Computed values

The reaction Si-OH + HBr → Si-Br + H2O of one molecule with one Si-OH bond in a-SiO2 (1 OH per 6 Si, Si36O75H6 supercell) (3-bond average, typical sites) was studied in PBE0-D3(BJ) on r2SCAN+rVV10 geometries (remark: barely checked against measurements; the glass is a bond-switching model; probably about 0.2 eV too low, to judge by coupled cluster on molecules; a higher saddle may lie on the way; at some sites a higher saddle may lie on the way), where its activation barrier (from the molecule's lowest state beside the bond) equals 0.98 eV.
Within r2SCAN+rVV10, HfO2 with the monoclinic P21/c structure and dual cation substitution by Y (6.25%) and W (3.12%) (fully relaxed Hf29Y2WO64 supercell, one special quasi-random structure) (remark: not checked against measurements) is found to have a Hill bulk modulus of 180 GPa and a Hill shear modulus of 99 GPa.
One impact of a neutral 25 eV Ar atom on amorphous SiO2 with 4.1 Si-CH3 per nm² (incident at 0° to the surface normal, trajectory 1.54 Å and 1.40 Å from two O atoms at depths of 3.2 Å and 5.8 Å below the top respectively, 0 K slab) was studied in r2SCAN molecular dynamics (remark: the total energy wasn't well conserved; one trajectory, not a mean; a learned potential made the glass), where its greatest recoil energy of any of the slab's O atoms equals 3.75 eV, its greatest recoil energy of any of the slab's Si atoms equals 1.85 eV, its greatest recoil energy of any of the slab's C atoms equals 0.18 eV and its greatest recoil energy of any of the slab's H atoms equals 0.29 eV.
Within BEEF-vdW on rev-vdW-DF2 geometries, an ordered monolayer of the phosphonic acid C18H39O3P (R-PO(OH)2 → RPO3H* + ½ H2, R = octadecyl) on clean ruthenium (0001) surface (surface density 4.54 molecules per nm², 2 in each cell) (remark: this kind of calculation missed its lab check; such changes were mostly too negative) is found to have a change in work function on coating of -2.47 eV.